Calculated properties

r2SCAN+D3(BJ) gives BaCu2Bi4 [Cmmm] (-1.6% biaxial strain in the (010) plane) a distance from copper to the furthest atom in its first coordination sphere of 2.531 Å and an out-of-plane strain ε_⊥ for the (010) orientation of 1.580 %.

GGA-PBEsol gives Mg2Pb3SSe4 [R3m] a CBM effective mass of 0.69 m_0.

HSE predicts that Na2UF8 [I4/mmm] has an average volume per atom of 15 Å^3/atom.

Tersoff (force field) predicts that ordered Ge0.875Si0.125 [P-4m2] (+2% uniaxial strain along [100]) has a ΔE vs. the undeformed cell of 3.955 meV atom⁻¹ and a uniaxial stress (+ tensile, − compressive) of 2.841 GPa.